Calculated properties

| Compound | Symmetry | Case | Functional | Remark | Result |
|---|---|---|---|---|---|
| Mg3Cd3Zn2O8 | C2/m | - | r²SCAN | - | unit cell dimension a 20.40 Å; b-axis lattice constant 3.097 Å; length of lattice vector c 5.510 Å |
| Sr4SSe3 | P2/c | - | HSE | - | E_form -2.28 eV/atom |
| orthorhombic Ba5SrTiO8 | Immm | - | HSE | - | theoretical density 5.410 g/cc; mean distance to the closest neighbouring atom 2.346 Å; unit cell dimension a 7.378 Å; b-axis lattice constant 7.539 Å; length of lattice vector c 10.49 Å; Sr–neighbour distance averaged over the 6 closest atoms 2.619 Å |
| orthorhombic Ga6Al2PNAs6 | Amm2 | - | GFN1-xTB (tight binding) | - | polycrystalline longitudinal sound velocity 4.765 km s⁻¹; S-wave velocity of the polycrystalline material 2.648 km s⁻¹; Debye temperature from elastic constants 315.4 K |
| tetragonal SrPbSe2 | P4/mmm | - | HISS+SOC | - | calculated band gap 0.57 eV |
| monoclinic BaSr5O6 | C2/m | - | rigid-ion Morse (force field) | without LO-TO splitting | top zone-centre optical mode 458 cm-1 |
| SrPdAl3 | I4mm | (100) surface, 10.8 Å film | HSE | doubtful | density of states within about 0.2 eV of the Fermi energy 0.459 states/eV per atom |
| (100) tetragonal MnFe2Pt surface | I4/mmm | 3.6 Å film | GGA-PBEsol | not the ground state | density of states within about 0.2 eV of the Fermi energy 1.036 states/eV per atom; spin polarization near the Fermi level -45.20 %; largest local spin magnetic moment μ_spin 3.923 Bohr magnetons |
| orthorhombic CuInHfO4 | Pmc2_1 | substitutional Ti on the Hf site, 1 in 4 | r²SCAN | doubtful | density of states within about 0.4 eV of the Fermi energy 0.155 states/eV per atom; total magnetization of the cell 0.402 Bohr magnetons |
| Ti3N | R-3c | (10-10) surface, 5.9 Å film | HSE | - | calculated band gap 0.00 eV |
| InSbS2 | R-3m | - | BEEF-vdW | - | density of states within about 0.4 eV of the Fermi energy 0.174 states/eV per atom |
| Cr3Si-type Mo3Pt | - | substitutional Bi on the Pt site, 1 in 8 | r²SCAN+SOC | doubtful | substitution energy 2.38 eV |
| monoclinic Sr4RhAg2 | C2/m | - | r²SCAN | - | minimum interatomic distance 2.882 Å |
| hexagonal LaNiBi | P6_3/mmc | substitutional Sb on the Bi site, 1 in 12 | r²SCAN | - | density of states within about 0.4 eV of the Fermi energy 0.482 states/eV per atom |
| (11-20) trigonal Ni2CuAl2 surface | P3m1 | 4.0 Å film | r²SCAN | - | E_vac − E_F 4.60 eV |
| (010) monoclinic La6SbTe3S2 surface | C2/m | 6.5 Å film | BEEF-vdW | doubtful: it includes the strain energy of another functional's geometry | specific surface energy 0.84 J m-2 |
| orthorhombic CoPt2Cu4 | Immm | - | PET-OMat-S (machine-learned potential) | - | volume 13.0 Å3/atom |
| rhombohedral Sr2SiGeH12 | R-3m | - | PBEsol+D3 | - | calculated band gap 0.76 eV |
| tetragonal Sc5Sn2Sb | I4/mcm | neutral antisite Sb on the Sc sublattice (14-fold site), 32-atom cell | GGA-PBEsol | doubtful: the average over energy may be far from the value at the Fermi level itself, and can even change the other way | density of states within about 0.4 eV of the Fermi energy 1.021 states/eV per atom |
| tetragonal PdNi7 | P4/mmm | substitutional Cu on the Ni site (site 2 of 4), 14.3% Cu | WC | - | density of states within about 0.4 eV of the Fermi energy 1.454 states/eV per atom; spin polarization near the Fermi level -54.10 %; total magnetization of the cell 3.636 Bohr magnetons; largest local spin magnetic moment μ_spin 0.684 Bohr magnetons |
| tetragonal AgCuHgSiSe4 | I-4 | substitutional Bi on the Hg site, 1 in 4 | HSE | - | substitution energy 1.20 eV |
| Cd2ZnSeTe2 | Cm | - | HSE | - | unit cell dimension a 14.67 Å; b-axis lattice constant 4.438 Å; length of lattice vector c 6.289 Å; theoretical density 5.590 g/cc; mean distance to the closest neighbouring atom 2.605 Å; β angle of the conventional unit cell 115.1 ° |
| (10-10) hexagonal NbMoSi surface | P-62m | 6.0 Å film | r²SCAN | - | E_vac − E_F 4.41 eV |
| L11-ordered AuCu | - | substitutional Pt on the Au site, 1 in 16 | optPBE-vdW | doubtful: it includes the strain energy of another functional's geometry | substitution energy -0.31 eV |